Within HSE06 with spin–orbit coupling, electrons in the conduction band of YWC2 (Pnma, #62) is found to have a thermopower at 900 K for a doping level of 1e+18 cm⁻³ of 0 uV/K, a thermopower at 900 K for a doping level of 1e+19 cm⁻³ of 0 uV/K, a thermopower at 900 K for a doping level of 1e+20 cm⁻³ of 0 uV/K and a thermopower at 900 K for a doping level of 1e+21 cm⁻³ of -1 uV/K.
Within r²SCAN with spin–orbit coupling, mobile holes (h⁺) in orthorhombic antiperovskite Ba3SiO (remark: The undoped crystal's own electrons and holes change the coefficient by 10 μV/K or more up to 10¹⁹ per cm³ at 600 K and up to 10²⁰ at 900 K, and the second set's often at heavier doping and lower temperature too. Those values hang on the gap, and on giving electrons and holes the same relaxation time. r2SCAN usually makes a gap too narrow) is found to have a thermopower at 900 K for a doping level of 1e+18 cm⁻³ of 1 uV/K.
Within r²SCAN with spin–orbit coupling, electrons in Sr3Rh8B6 (Fmmm) (remark: The undoped crystal's own electrons and holes change the coefficient by 10 μV/K or more up to 10²¹ per cm³ at 300 K, up to 10²¹ at 600 K and up to 10²¹ at 900 K, and the second set's often at heavier doping and lower temperature too. Those values, of which some even have their sign reversed, hang on the overlap, and on giving electrons and holes the same relaxation time. r2SCAN can close a real gap) is found to have a thermopower at 900 K for a doping level of 1e+18 cm⁻³ of 3 uV/K and a thermopower at 900 K for a doping level of 1e+19 cm⁻³ of 3 uV/K.
Within r²SCAN with spin–orbit coupling, mobile holes (h⁺) in Sb4Se3 (R-3m, #166) (remark: The undoped crystal's own electrons and holes change the coefficient by 10 μV/K or more up to 10²⁰ per cm³ at 300 K, up to 10²⁰ at 600 K and up to 10²⁰ at 900 K, and the second set's often at heavier doping and lower temperature too. Those values, of which some even have their sign reversed, hang on the overlap, and on giving electrons and holes the same relaxation time. r2SCAN can close a real gap. HSE06 gives these bands no gap) is found to have a thermopower at 900 K for a doping level of 1e+18 cm⁻³ of -7 uV/K, a thermopower at 900 K for a doping level of 1e+19 cm⁻³ of -6 uV/K and a thermopower at 900 K for a doping level of 1e+20 cm⁻³ of 0 uV/K.